DFT results

derived from HSE06, and from the study of doping limits (r2SCAN+rVV10, against HSE06's band edges) gives tetragonal KTlGeTe5 (space group No. 140) an energy difference between the n-type and p-type doping limits of 0.85 eV.

DFT-r2SCAN predicts that the (100) surface of Hf2Ni7 (space group C2/m) (no spin) has an electron work function of 4.20 eV.

r2SCAN+rVV10 predicts that a neutral Sb vacancy (VSb) in monoclinic YSb3S6 (space group No. 11) (Sb-rich growth conditions) has a ΔE_f of 2.31 eV.

DFT-r2SCAN predicts that cubic Hf3Zr3N (space group No. 227) has a net magnetization of 0.27 Bohr magnetons per atom.

DFT-r2SCAN gives orthorhombic TaNiGe(210) (space group No. 62) (spin polarization neglected) a surface formation energy of 1.97 J/m2.

DFT-r2SCAN gives monoclinic Sr2Sn3O8 (space group No. 12) a bulk elastic modulus of 114 GPa.

r2SCAN+rVV10 gives hexagonal ScTi(10-10) (space group No. 187) a surface formation energy of 1.66 J/m2.

LDA against the same mixture relaxed again predicts that layered perovskite Sr2IrO4 (compare: mixture) has a formation energy with respect to competing phases (LDA) of -6 meV/atom.

DFT-r2SCAN gives rhombohedral Bi16AuSc15S48 (space group No. 146) a largest atom-resolved magnetic moment of 0.52 Bohr magnetons, a net magnetization of 0.00 T and a ferromagnetic stabilization energy relative to the lowest competing magnetic order of -1 meV per magnetic atom.

DFT-r2SCAN gives hexagonal Nb2AlB6(11-21) (space group No. 191) a surface formation energy of 1.84 J/m2.

r2SCAN+rVV10 gives triclinic Nb2MoO8 (space group No. 1) an E_f of -2.60 eV/atom.

the study of a defect in HSE06 (with r2SCAN's lattice and size correction) gives a substitutional Rh impurity at the Al site (RhAl) in trigonal Al2WO6 (space group No. 162) a HSE06 donor ionization energy of 2.73 eV, a HSE06 defect acceptor level above the VBM of 3.32 eV and a HSE06 depth of the defect's deepest level from the nearer band edge of 1.12 eV.

r2SCAN+rVV10 gives orthorhombic Ba2In5P5 (space group No. 62) a net magnetization of 0.00 Bohr magnetons per atom.

r2SCAN+rVV10 gives sulvanite Cu3NbTe4 (space group P-43m) an E_f of -0.33 eV/atom.

DFT-r2SCAN gives a He interstitial defect (He_i) in monoclinic Zr6P2O (space group No. 12) a difference in total cell magnetic moment (with minus without one interstitial He atom) of 0.00 Bohr magnetons.

DFT-r2SCAN predicts that hexagonal NaPt3Ga2 (space group No. 191) has an E_f of -0.64 eV/atom.